Computed values

MnNi₃ (#139), (100) facet, 7.0 Å film
functional: PET-OMat-S (machine-learned potential)
remark: not the ground state
surface energy: 2.3 J/m2

Co₄PtNi₂ (#160), (112̄0) facet, 6.4 Å film
functional: r²SCAN
surface energy: 2.2 J/m2

Pt₇Ag₆ (#166), (101̄1) facet, 13.5 Å film
functional: PET-OMat-S (machine-learned potential)
surface energy: 1.1 J/m2

anti-PbCl2-type Rb₂Te, (010) facet, 11.0 Å film
functional: r2SCAN+D3(BJ)-ATM
surface energy: 0.3 J/m2

Na₃Tl₂Br₅ (#12), (100) facet, 12.6 Å film
functional: PBEsol
surface energy: 0.2 J/m2

Hf₄Rh₃Zn (#139), (100) facet, 6.9 Å film
functional: r²SCAN
remark: doubtful: the cells may differ in a second way, such as a distortion that only some of them made, so their differences needn't come from the stated change
surface energy: 1.6 J/m2

ordered In₀.₄Ga₀.₆As₀.₈Sb₀.₂ (#119), (100) facet, 8.4 Å film
functional: r²SCAN
surface energy: 0.6 J/m2

Sc₆As₂S (#12), (010) facet, 3.7 Å film
functional: HSE06
remark: doubtful: it includes the strain energy of another functional's geometry
surface energy: 1.3 J/m2

MnRhPtAl (#216), (110) facet, 4.3 Å film
functional: WC
remark: doubtful: it includes the strain energy of another functional's geometry
surface energy: 1.8 J/m2

Pd₈AuZn₂ (#12), (100) facet, 13.1 Å film
functional: r2SCAN+SOC
remark: doubtful: it includes the strain energy of another functional's geometry
surface energy: 1.7 J/m2

TiMo (#59), (001) facet, 8.9 Å film
functional: r2SCAN+rVV10
surface energy: 2.6 J/m2

YCo₂AlC (#63), (100) facet, 3.8 Å film
functional: HSE06
remark: doubtful: it includes the strain energy of another functional's geometry
surface energy: 2.0 J/m2

Au₂Cu (#62), (001) facet, 8.3 Å film
functional: r²SCAN
remark: doubtful: it includes the strain energy of another functional's geometry
surface energy: 1.2 J/m2

NbPd₄ (#87), (100) facet, 9.4 Å film
functional: vdW-DF3-opt2
remark: doubtful: it includes the strain energy of another functional's geometry
surface energy: 2.3 J/m2

HfIn₂ (#141), (001) facet, 20.1 Å film
functional: PBEsol
surface energy: 1.3 J/m2

Ba₆Pd₂Zn (#162), (112̄0) facet, 3.9 Å film
functional: HISS
remark: doubtful: it includes the strain energy of another functional's geometry
surface energy: 0.4 J/m2